DFT results

Crystal; System; Functional; Remark; Result
copper impurity at the CSL Σ3 (111)[1-10] symmetric tilt boundary in face-centred cubic iridium; 1 solute atom per 0.77 nm²; r2SCAN meta-GGA; this method missed its lab check; segregation energy from a substitutional site in bulk Ir (negative if bound) (most stable site) -0.22 eV
Co at the Ir(111)/TiN(111) coincidence interface with Ti-terminated TiN; solute at the most compressed of the Ir sites, 1.02 nm² of interface per solute, matching 16:13 surface unit cells, rotated 13.9°, TiN at 0.8% and 0.8% strain; r2SCAN meta-GGA; "not checked against measurements; an idealized interface, with no sites tried inside the TiN"; segregation energy from a substitutional site in bulk Ir (negative if bound) -0.10 eV